DFT results

[r²SCAN+rVV10] amorphous Si₃N₄ with 4.3 NH₂ and 4.3 NH per 100 Å² of surface, reaction N-H* + MoO2Cl2 → N-MoO2Cl* + HCl at a full inhibitor layer of butyltrihydroxysilane (bound by Si(nBu)(OH)3 + NH2* → SiC4H11O3* + NH3; 3.4 per nm²), less one molecule per cell,, 1.16 nm² cell (remark: an unconfirmed saddle; one patch of a glass that a learned potential made; the reference layer relaxed to a lower form; the slab has a lower form): Mo–N distance between the reacting atoms in the transition state = 2.12 Å, shorter active N-H distance in the transition state = 1.21 Å, longer forming-or-breaking N-H distance at the TS = 1.38 Å, Mo–Cl distance between the reacting atoms in the transition state = 2.51 Å, H–Cl distance between the reacting atoms in the transition state = 2.99 Å
[r²SCAN+rVV10] bare W(110) surface, reaction Mo(NtBu)2(NMe2)2 → Mo(NtBu)2(NMe2)* + NMe2* (Mo(NtBu)2(NMe2)2 = bis(tert-butylimido)bis(dimethylamido)molybdenum) at a full inhibitor layer of 3-hexyne (bound by hexyne → C6H9* + ½ H2; 3.4 per nm²), less one molecule per cell,, 1.48 nm² cell (remark: the inhibitors move aside, over an unknown barrier): Mo–N distance between the reacting atoms in the transition state = 2.98 Å, N–W distance between the reacting atoms in the transition state = 3.35 Å
[r²SCAN+rVV10] amorphous Al₂O₃ film surface with an areal OH density of 7.2/nm², reaction [C4H12NSi]* + Mo(CO)6 → [C4H12NSi]Mo(CO)5* + CO at a full inhibitor layer of bis(dimethylamino)dimethylsilane (bound by SiMe2(NMe2)2 + H* → SiC4H12N* + C2H7N; 1.8 per nm²), 1.11 nm² cell (remark: an unconfirmed saddle; one patch of a glass that a learned potential made; the slab has a lower form): Mo–N distance between the reacting atoms in the transition state = 3.02 Å, Mo–C distance between the reacting atoms in the transition state = 2.82 Å
[r²SCAN+rVV10] amorphous SiO2 with 4.1 OH per nm², reaction [C6H4N3]* + Mo(CO)6 → [C6H4N3]Mo(CO)5* + CO at a full inhibitor layer of benzotriazole (bound by benzotriazole + OH* → C6H4N3* + H2O; 2.1 per nm²), 1.45 nm² cell (remark: an unconfirmed saddle; one patch of a glass that a learned potential made; the slab has a lower form): Mo–N distance between the reacting atoms in the transition state = 2.84 Å, Mo–C distance between the reacting atoms in the transition state = 2.71 Å
[r²SCAN+rVV10] amorphous Ta₂O₅ film surface with an areal OH density of 4.7/nm², reaction [C6H6N]* + MoO2Cl2 → Cl* + [C6H6N]MoO2Cl at a full inhibitor layer of aniline (bound by aniline + OH* → C6H6N* + H2O; 3.9 per nm²), less one molecule per cell,, 1.27 nm² cell (remark: one patch of a glass that a learned potential made; the slab has a lower form): Mo–N distance between the reacting atoms in the transition state = 2.47 Å, Cl–Ta distance between the reacting atoms in the transition state = 3.50 Å, Mo–Cl distance between the reacting atoms in the transition state = 2.35 Å, N–Ta distance between the reacting atoms in the transition state = 2.10 Å
[r²SCAN+rVV10] clean TiN(100) surface, reaction [C4H4N]* + MoO2Cl2 → Cl* + [C4H4N]MoO2Cl* at a full inhibitor layer of pyrrole (bound by pyrrole → C4H4N* + ½ H2; 3.9 per nm²), 1.78 nm² cell (remark: its electronic state is in doubt; other bonds change too): Mo–N distance between the reacting atoms in the transition state = 2.03 Å, Cl–Ti distance between the reacting atoms in the transition state = 2.31 Å, Mo–Cl distance between the reacting atoms in the transition state = 3.53 Å